DFT results

ZnIn3AsSe4 (R3m, no. 160) | r²SCAN+rVV10 | lowest optical vibration at Γ 39 cm⁻¹ | highest vibration at Γ, with the longitudinal shift 244 cm⁻¹ | largest principal static permittivity 9.8